First-principles data

Compound; Symmetry; Theory; Average DOS within approximately ±0.4 eV of the Fermi level [states/eV per atom]
Pt6GeSi2; No. 69; SCAN; 0.260